DFT results

When trigonal Rh2BaO6 (#162) is calculated with DFT (r2SCAN), the largest sphere-integrated spin magnetisation is 0.48 μ_B.

When orthorhombic Rh2Ce3Si2 (#57) is calculated with DFT (r2SCAN), the largest sphere-integrated spin magnetisation is 0.86 μ_B and the altermagnetic stabilisation energy, min E_other − min EAM is -8.5 meV per magnetic atom.

We ran r2SCAN+U on Sr2Cu2GaAlO7 (Ima2) and found that its largest sphere-integrated spin magnetisation is 0.62 μ_B, its average spin splitting within 1 eV below the valence band maximum is 0.017 eV, its mean spin-splitting energy over the first 1 eV of the unoccupied bands is 0.012 eV and its altermagnetic stabilisation energy, min E_other − min EAM is 0.0 meV per magnetic atom.

We ran r2SCAN+rVV10 on monoclinic USr2Rb3Te6 (#12) and found that its largest sphere-integrated spin magnetisation is 1.70 μ_B.

When rhombohedral Pd4SrO8 (#166) is calculated with DFT (r2SCAN), the largest sphere-integrated spin magnetisation is 1.27 μ_B.

When triclinic Nb2Ta2Ti5 (#2) is calculated with DFT (r2SCAN), the largest sphere-integrated spin magnetisation is 0.39 μ_B.

We ran DFT (r2SCAN) on monoclinic W2GdKO8 and found that its largest sphere-integrated spin magnetisation is 6.87 μ_B.

We ran DFT (r2SCAN) on orthorhombic Pt3Eu2Si5 (#72) and found that its largest sphere-integrated spin magnetisation is 6.67 μ_B and its altermagnetic stabilisation energy, min E_other − min EAM is -7.4 meV per magnetic atom.

When monoclinic Ir3RhBa2O12 (#5) is calculated with DFT (r2SCAN), the largest sphere-integrated spin magnetisation is 0.37 μ_B.

We ran DFT (r2SCAN) on tetragonal Al7U4Si5 (#139) and found that its largest sphere-integrated spin magnetisation is 1.94 μ_B and its altermagnetic stabilisation energy, min E_other − min EAM is -23 meV per magnetic atom.

When MnPd5S (P4/mmm) is calculated with DFT (r2SCAN), the largest sphere-integrated spin magnetisation is 4.31 μ_B.

When monoclinic PuPaLa2N6 (#14) is calculated with DFT (r2SCAN), the largest sphere-integrated spin magnetisation is 1.34 μ_B and the altermagnetic stabilisation energy, min E_other − min EAM is -4.2 meV per magnetic atom.

When orthorhombic V2O3 (#45) is calculated with r2SCAN+U, the largest sphere-integrated spin magnetisation is 1.54 μ_B, the average spin splitting within 1 eV below the valence band maximum is 0.012 eV, the mean spin-splitting energy over the first 1 eV of the unoccupied bands is 0.019 eV and the altermagnetic stabilisation energy, min E_other − min EAM is 0.7 meV per magnetic atom. Measurements on V2O3 (monoclinic, C2/c) find an ordered moment of 1.2 μB (for V, low-temperature insulating phase).

When hexagonal Fe3Mo4 (#191) is calculated with DFT (r2SCAN), the largest sphere-integrated spin magnetisation is 2.38 μ_B.

When monoclinic NpLi3Sb2Se6 (#12) is calculated with DFT (r2SCAN), the largest sphere-integrated spin magnetisation is 3.73 μ_B.

We ran DFT (r2SCAN) on tetragonal Pd9Mn2Nb (#123) and found that its largest sphere-integrated spin magnetisation is 4.21 μ_B.